First-principles data

Crystal	Space group	Functional	Result
tetragonal LaCr2Si2C	P4/mmm	r2SCAN	lowest intraband plasma frequency over all polarization directions 2.06 eV; largest plasma energy ħω_p along any direction 2.17 eV; plasma frequency along the a axis 2.17 eV; ωp,b 2.17 eV; c-axis plasma frequency 2.06 eV; root-mean-square band velocity at EF 2.42 10⁵ m/s
rhombohedral MgSnO3 (magnesium metastannate)	R3c	HSE06	net spin moment 0.00 μB per atom
orthorhombic Sb4Se3	Pnma	HSE06+D3	net spin moment 0.00 μB per atom
orthorhombic CuSbTe2 (copper antimony ditelluride)	Pnma	r2SCAN+rVV10	K0 41 GPa